crystal & symmetry & case & functional & remark & result \\
\hline
subsurface interstitial H under the Si-terminated MnP-type RhSi(011) surface & - & axes b < a < c, 1.3 H atoms/nm², most stable site 2.15 to 4.3 Å deep & rev-vdW-DF2 & this method missed its lab check on pure metals & absorption energy (H taken from gaseous ½ H2, negative if exothermic) 0.63 eV; energy relative to H on the surface 0.91 eV \\
hydroxylated m-ZrO$_2$($\bar{1}$11) at a bridging OH coverage of 4.5 nm⁻² & - & C atom (bonded to H and 2 C; one of 5 alike) of intact adsorbed aniline, 0.75 nm⁻² coverage & HSE06 ΔSCF on r²SCAN+rVV10 geometries & not checked against measurements; a bond of the surface opens & core-level C 1s binding-energy shift (relative to C bonded to H and 2 C in gaseous aniline, 1.39 and 1.40 Å from its heavy neighbours) -0.54 eV \\
aqueous reaction H2O + H16Si10 (SMILES [SiH2]1[SiH]2[SiH2][SiH]3[SiH2][SiH]1[SiH2][SiH]([SiH2]2)[SiH2]3) → H18OSi10 (SMILES O[SiH2][SiH]1[SiH2][SiH]2[SiH2][SiH2][SiH2][SiH]([SiH2]1)[SiH2]2) & - & solutes in molecular (undissociated) form, 1 M in pure water, implicit solvation only & ωB97M-V/SMD//B3LYP-D4 & checked against only a few measurements & Gibbs energy of reaction at 25 °C -30.1 kJ/mol; electronic energy of reaction -50.3 kJ/mol \\
initially bare Al(111), after adsorbing 29.0 H per nm² & - & removal of one surface atom as AlH3(g), 0.83 nm² cell & RPBE//r²SCAN+rVV10 & not checked against measurements; a rebuilt layer, which a real surface needn't reach; an upper bound & removal energy (at the easiest site found, with any ligands taken from the surface) 1.22 eV \\
non-crystalline In–Ga–Zn oxide with [In]:[Ga]:[Zn] = 5:1:6 & - & In atom (bonded to 5 O at 2.03 to 2.18 Å), defect-free quenched configuration #4 & HSE06 on r²SCAN geometries & such values missed their lab check, which had only other elements; a learned potential made the glass & quadrupole coupling C_Q of ¹¹⁵In 122 MHz \\
Co(iPr-amd)2 adsorbed on Co/Si-terminated CoSi2(110) & - & iPr-amd: N,N'-diisopropylacetamidinate & detailed balance with unit sticking on rev-vdW-DF2 & this method missed its lab check on binding energies & log10 of the desorption rate constant in s⁻¹ (200 °C) -6.0; log10 of the desorption rate constant in s⁻¹ (300 °C) -1.0; log10 of the desorption rate constant in s⁻¹ (400 °C) 2.5 \\
InGaZnO$_4$ (amorphous) & - & O atom (bonded to 3 In and 1 Ga; 3.69 Å from the defect) at interstitial H (charge +1; as a hydroxyl; nearest metals Zn at 2.4 Å, Zn at 2.5 Å, Zn at 2.6 Å, In at 2.7 Å and Zn at 2.9 Å) & r2SCAN meta-GGA & such values missed their lab check; a learned potential made the glass; includes a lasting rearrangement of the glass & quadrupole coupling C_Q of ¹⁷O -3.00 MHz; field-gradient asymmetry η 0.27 \\
Cu3Pd & Pm-3m & slip by 1/2[1-10] on (111), between atomic planes 2.12 Å apart & LDA on r²SCAN geometries & not checked against measurements & unstable stacking fault energy (also relaxed sideways) 291 mJ/m² \\
SiH3Br adsorbed on Si-terminated NbSi2(10-12) & - & - & r²SCAN+rVV10//rev-vdW-DF2 & the same calculation in rev-vdW-DF2 missed its lab check & adsorption energy (negative if bound) -1.03 eV; formation energy (against SiH4(g), HBr(g) and H2(g)) -1.80 eV \\
gaseous Me2S2 & - & name: dimethyl disulfide & r²SCAN-D4//ωB97X-D3(BJ) & - & adiabatic ionization energy 7.78 eV \\
bare W(110) slab & - & reaction HfCpCl3 → C5H4Cl3Hf* + H* (by C-H scission; HfCpCl3 = trichloro(cyclopentadienyl)hafnium) at a full inhibitor layer of acetic acid (bound by AcOH → C2H3O2* + ½ H2; 7.4 per nm²), slab cell with a surface area of 1.48 nm² & r²SCAN+rVV10 & not checked against measurements; from a constrained structure, not a true saddle; the inhibitors move aside, over an unknown barrier & transition-state energy (relative to the separated reactants) 4.71 eV; activation barrier (from the adsorbed state) 5.30 eV; shift of the transition-state energy by the inhibitor (inhibited less uninhibited surface, each at its best site) 7.62 eV \\
aqueous conversion of [Ga(C2H7NO)(H2O)4]³⁺ (octahedral, singlet, ligand bound by 1 alcohol OH and 1 amine N, protonated at coordinated alcohol O) to [Ga(C2H7NO)(H2O)5]³⁺ (octahedral, singlet, ligand bound by 1 amine N, protonated at alcohol O) & - & balanced by liquid water; ligand, in any protonation state: ethanolamine & PBE0-D3(BJ)/SMD//B3LYP-D4 with no outer waters & not checked against measurements & standard Gibbs energy change at 25 °C 12.3 kJ/mol \\
GeH$_2$(NCO) + H channel of gas-phase GeH$_3$(NCO) dissociation & - & - & B2GP-PLYP-D3(BJ)//ωB97X-D3(BJ) & not checked against measurements & bond dissociation energy at 0 K 3.47 eV \\
gas-phase reaction InBr3 + H2S → InBr2(SH) + HBr & - & - & ωB97M(2)//PBE0-D3(BJ) & not checked against measurements & reaction enthalpy at 298 K 38.3 kJ/mol \\
one Sn atom on a freestanding ML h-BN membrane with a double-vacancy (DV) defect & - & - & HSE06+rVV10 on r²SCAN+rVV10 geometries & the same calculation in r2SCAN+rVV10 missed its lab check & binding energy (at its deepest site, against the free atom, positive if bound) 7.05 eV; energy relative to the free atom (at the transition state for passing through) -5.92 eV; energy relative to an adatom on the pristine sheet (at its deepest site) -6.52 eV; energy relative to an adatom on the pristine sheet (at the transition state for passing through) -5.38 eV \\
alpha-Al$_2$O$_3$ & - & H–Hf defect pair (H$_{i}$–Hf$_{Al}$), charge state -1, slightly distorted from C3 to C1 symmetry & HSE06 at r²SCAN's lattice & - & bond length H-Al (at the defect) 1.689 Å \\
hydrogenated amorphous silicon nitride (SiN:H) with 20% H (modelled as Si44N62H26) & - & one Ne atom, at one cell's bottleneck, in a ring of 9 Si and 9 N atoms, centred 1.67 Å from the nearest atom of the undisturbed glass, closest contact Ne to H 2.04 Å & r²SCAN on r²SCAN+rVV10 geometries & not checked against measurements; the glass is a bond-switching model & barrier to permeation (highest point of the easiest path through the glass, relative to the free gas) 0.58 eV; barrier to diffusion (highest point of the easiest path through the glass, relative to the lowest site) 0.64 eV \\
aqueous species Mn(HO$_2$)$_3$(H$_2$O)$_3$⁻ & - & distorted octahedral, sextet, ligand bound by 2 O and 1 OH, protonated at O ×2 and coordinated O; ligand, in any protonation state: peroxide & B3LYP-D4/C-PCM with no outer waters & - & O-H bond length of the most positive H 0.970 Å; zero-point energy 321.8 kJ/mol; coordination number of Mn 6 \\
clean NiO(100) & - & reaction Ni* + TiCl4(g) → [1 Ti in Ni's place, with 2 Cl adsorbed]* + NiCl2(g) at a top Ni atom (originally bonded to 5 O), A = 1.38 nm² per surface cell & HSE06-D3(BJ)//r²SCAN+rVV10 & not checked against measurements & reaction energy of the conversion -1.16 eV \\
NH$_2$ on EtCp-precovered Ir(111) (1.2 EtCp/nm²) & - & lateral cell area: 1.61 nm² & rev-vdW-DF2 & - & shortest bond from adsorbate N to surface Ir 2.10 Å; N-H bond length within the adsorbate 1.02 Å \\
wurtzite-type GaN with zinc substituted on 16.7% and tantalum on 8.33% of the cation sites & - & zero external stress, random alloy modelled by one Ga$_{36}$Zn$_8$Ta$_4$N$_{48}$ SQS & r²SCAN+rVV10 & - & effective coordination number of N 3.9; mean bond length of N 1.958 Å \\
gas-phase electron-impact dissociative ionization Sn(OH)$_2$ + e⁻ → OH⁺ + Sn(OH) + 2e⁻ & - & - & ωB97M-V//ωB97X-D3(BJ) & not checked against measurements & thermochemical threshold energy at 0 K 17.06 eV \\
the reaction MoO2Cl* → MoOCl* + O* on Mo(111) & - & - & optB88-vdW//rev-vdW-DF2 & this method puts whole depositions too far uphill & reaction energy (each species adsorbed separately) 0.35 eV \\
an N dangling bond (backed by two Si) near the interface of Si3N4 on the polar faces of GaN & - & 5.2 Å into the amorphous Si3N4 from interface 1, the Ga face, (0001), of GaN against Si3N4, total charge 0, reaction: N• + H2 → N-H + H & LC-ωPBE & one path at one site in one model; not checked against measurements & forward barrier 0.69 eV; reverse barrier 1.02 eV; reaction energy (final less initial state) -0.33 eV \\